Simulation summary

Fe2GeO4F (space group C2/c) by r2SCAN+U -> net magnetization 0.00 μB per atom
LiAgO2 (space group Cmme) by r2SCAN -> net magnetization 0.00 μB per atom